Computed values

formula  symmetry  case  theory  remark  result
AlCo2Rh  P4/mmm  -  PBEsol+DMFT  -  largest paramagnetic-state d-shell local moment at long times 0.825 μ_B; maximum instantaneous local moment of a d shell 1.613 μ_B; quasiparticle mass enhancement factor m*/mb 2.290
FeTaTi2  P4/mmm  -  PBEsol+DMFT  -  largest paramagnetic-state d-shell local moment at long times 0.196 μ_B; maximum instantaneous local moment of a d shell 1.690 μ_B; quasiparticle mass enhancement factor m*/mb 1.173
Co8TaW3  P-4m2  -  PBEsol+DMFT  -  largest paramagnetic-state d-shell local moment at long times 0.337 μ_B; maximum instantaneous local moment of a d shell 1.518 μ_B; quasiparticle mass enhancement factor m*/mb 1.423
Al2CoGa  Cmcm  -  PBEsol+DMFT  -  largest paramagnetic-state d-shell local moment at long times 0.164 μ_B; maximum instantaneous local moment of a d shell 1.326 μ_B; quasiparticle mass enhancement factor m*/mb 1.269
Ag3CoNi4  P4mm  -  PBEsol+DMFT  -  largest paramagnetic-state d-shell local moment at long times 1.561 μ_B; maximum instantaneous local moment of a d shell 1.829 μ_B
MnSb2Sr  P4/nmm  (001) plane strained biaxially by +1.5%  PBEsol+DMFT  -  largest paramagnetic-state d-shell local moment at long times 4.694 μ_B; maximum instantaneous local moment of a d shell 4.729 μ_B
As2NNi2Sr2  C2/m  uniaxial [001] strain of -1%  PBEsol+DMFT  -  largest paramagnetic-state d-shell local moment at long times 0.099 μ_B; maximum instantaneous local moment of a d shell 1.082 μ_B; quasiparticle mass enhancement factor m*/mb 1.241
NiSi (nickel monosilicide)  Pmmn  shear strain of +3.6% between the [100] and [001] directions  PBEsol+DMFT  -  largest paramagnetic-state d-shell local moment at long times 0.036 μ_B; maximum instantaneous local moment of a d shell 0.968 μ_B; quasiparticle mass enhancement factor m*/mb 1.112
AlNTi2 MAX phase  -  uniaxial [0001] strain of +1.6%  PBEsol+DMFT  -  largest paramagnetic-state d-shell local moment at long times 0.093 μ_B; maximum instantaneous local moment of a d shell 1.553 μ_B; quasiparticle mass enhancement factor m*/mb 1.167
HfO10VW2  Cm  -  PBEsol+DMFT  -  largest paramagnetic-state d-shell local moment at long times 0.948 μ_B; maximum instantaneous local moment of a d shell 1.632 μ_B; quasiparticle mass enhancement factor m*/mb 2.404
MnTe4Ti  P-3m1  (0001) plane strained biaxially by +1.5%  PBEsol+DMFT  -  largest paramagnetic-state d-shell local moment at long times 2.984 μ_B; maximum instantaneous local moment of a d shell 3.236 μ_B
Nb8Re  I4/mmm  under an applied pressure of 16 GPa  PBEsol+DMFT  -  largest paramagnetic-state d-shell local moment at long times 0.100 μ_B; maximum instantaneous local moment of a d shell 1.725 μ_B; quasiparticle mass enhancement factor m*/mb 1.092
MnCo2Pt4Ni  P2/m  -  PBEsol+DMFT  -  largest paramagnetic-state d-shell local moment at long times 3.670 μ_B; maximum instantaneous local moment of a d shell 3.820 μ_B
Mn3RuTi4  Pmmm  (001) plane strained biaxially by -0.8%  PBEsol+DMFT  -  largest paramagnetic-state d-shell local moment at long times 0.467 μ_B; maximum instantaneous local moment of a d shell 1.976 μ_B; quasiparticle mass enhancement factor m*/mb 1.388
CsO4Rb2Rh  I-4m2  uniaxial [001] strain of -2%  PBEsol+DMFT  -  largest paramagnetic-state d-shell local moment at long times 0.725 μ_B; maximum instantaneous local moment of a d shell 1.538 μ_B; quasiparticle mass enhancement factor m*/mb 1.500
CuAl2O4  Fd-3m  +1% uniaxial strain along [001], other dimensions held  PBEsol+DMFT  -  largest paramagnetic-state d-shell local moment at long times 0.947 μ_B; maximum instantaneous local moment of a d shell 0.975 μ_B
YMn2PbSi  I4mm  on the lattice of YMn2GeSi  PBEsol+DMFT  -  largest paramagnetic-state d-shell local moment at long times 1.753 μ_B; maximum instantaneous local moment of a d shell 2.494 μ_B
As2CuLaNaNi  P-6m2  (0001) plane strained biaxially by +0.8%  PBEsol+DMFT  -  largest paramagnetic-state d-shell local moment at long times 0.151 μ_B; maximum instantaneous local moment of a d shell 0.999 μ_B; quasiparticle mass enhancement factor m*/mb 1.330
Ba2BrClCuO2  I4mm  -  PBEsol+DMFT  -  largest paramagnetic-state d-shell local moment at long times 0.833 μ_B; maximum instantaneous local moment of a d shell 0.931 μ_B
NbV2P  Cmcm  -  PBEsol+DMFT  -  largest paramagnetic-state d-shell local moment at long times 0.151 μ_B; maximum instantaneous local moment of a d shell 1.839 μ_B; quasiparticle mass enhancement factor m*/mb 1.220
PbNbS3  Pm-3m  -  PBEsol+DMFT  -  largest paramagnetic-state d-shell local moment at long times 0.160 μ_B; maximum instantaneous local moment of a d shell 1.687 μ_B; quasiparticle mass enhancement factor m*/mb 1.121
CrSe4Te2W2  P3m1  under an applied pressure of 2 GPa  PBEsol+DMFT  -  largest paramagnetic-state d-shell local moment at long times 0.213 μ_B; maximum instantaneous local moment of a d shell 2.110 μ_B
CuNi4Pt3  Pmm2  -  PBEsol+DMFT  -  largest paramagnetic-state d-shell local moment at long times 0.403 μ_B; maximum instantaneous local moment of a d shell 1.054 μ_B; quasiparticle mass enhancement factor m*/mb 1.895
Co2Ni2Pt3  I4mm  uniaxial [110] strain of -1.2%  PBEsol+DMFT  -  largest paramagnetic-state d-shell local moment at long times 1.431 μ_B; maximum instantaneous local moment of a d shell 1.835 μ_B; quasiparticle mass enhancement factor m*/mb 2.861
Ni2Se3  R-3  at the lattice parameters of V2Se3  PBEsol+DMFT  -  largest paramagnetic-state d-shell local moment at long times 0.172 μ_B; maximum instantaneous local moment of a d shell 1.089 μ_B; quasiparticle mass enhancement factor m*/mb 1.242
CrSBr (chromium sulfide bromide)  C2/m  -  PBEsol+DMFT  -  largest paramagnetic-state d-shell local moment at long times 3.142 μ_B; maximum instantaneous local moment of a d shell 3.348 μ_B
AgFe2In3  P4/mmm  -  PBEsol+DMFT  -  largest paramagnetic-state d-shell local moment at long times 1.578 μ_B; maximum instantaneous local moment of a d shell 2.176 μ_B; quasiparticle mass enhancement factor m*/mb 3.346
CuMn3Pt4  P4/mmm  -  PBEsol+DMFT  not the ground state  largest paramagnetic-state d-shell local moment at long times 3.877 μ_B; maximum instantaneous local moment of a d shell 3.990 μ_B
GaN2NiZr4  P-6m2  (0001) plane strained biaxially by -1.5%  PBEsol+DMFT  -  largest paramagnetic-state d-shell local moment at long times 0.085 μ_B; maximum instantaneous local moment of a d shell 1.034 μ_B; quasiparticle mass enhancement factor m*/mb 1.064
CrFeSi2  Fm-3m  -  PBEsol+DMFT  -  largest paramagnetic-state d-shell local moment at long times 0.743 μ_B; maximum instantaneous local moment of a d shell 1.954 μ_B; quasiparticle mass enhancement factor m*/mb 1.558
Co2MnNi4Pt  P4/mmm  -  PBEsol+DMFT  -  largest paramagnetic-state d-shell local moment at long times 3.200 μ_B; maximum instantaneous local moment of a d shell 3.451 μ_B
Al2Fe2PtRhTi2  P-4m2  -  PBEsol+DMFT  -  largest paramagnetic-state d-shell local moment at long times 0.650 μ_B; maximum instantaneous local moment of a d shell 1.756 μ_B; quasiparticle mass enhancement factor m*/mb 1.748